r2SCAN+rVV10 run on H-terminated Si(100)-(2×1) with one H per dimer atom, reaction Si-H* + Si2H6 → Si-SiH3* + SiH4 (ligand exchange on a hydrogen-ended surface), 1.18 nm² cell finished: length of the new Si-Si bond in the product = 2.33 Å